Calculated properties

DFT (LDA) predicts that trigonal LaScH2ClI3 (P3m1) has a direction-averaged hole mass mh (harmonic mean) of 1.717 m0.

DFT (PBEsol) predicts that orthorhombic Y4SiGeTe2 (Cmmm) has an E_form of -1.13 eV/atom.

BEEF-vdW gives Mn2FeCoO4 (I-4) (remark: not the ground state) a net spin moment of 1.92 μ_B/atom.

DFT (PBEsol) gives Ba2BiTaO6 (C2/m) (-3% biaxial strain in the (010) plane) a CBM effective mass of 0.50 m0.